Sr$_2$Ag$_4$Sn$_3$Ge [P$\bar{4}$m2] was studied in r2SCAN meta-GGA, where its V/N equals 25 Å³ per atom. Within r²SCAN+rVV10, Sn$_4$Sb$_3$Se [Cmmm] is found to have a V/N of 28 Å³ per atom. Within r2SCAN meta-GGA, Sr$_2$Au$_4$GaGe$_3$ [P$\bar{4}$m2] is found to have a V/N of 21 Å³ per atom. Sr$_4$Ca$_3$ [I4/mmm] was studied in r2SCAN meta-GGA, where its V/N equals 50 Å³ per atom. Within r²SCAN+U, KPuSn$_2$Cl$_8$ [P$\bar{1}$] is found to have a V/N of 32 Å³ per atom. U$_2$Np$_3$O$_{10}$ [P$\bar{1}$] was studied in r²SCAN+U, where its V/N equals 14 Å³ per atom. Within r2SCAN meta-GGA, KCuRhF$_6$ [Imma] is found to have a V/N of 15 Å³ per atom. Within r2SCAN meta-GGA, MnCo$_2$Zn [Imm2] is found to have a V/N of 12 Å³ per atom.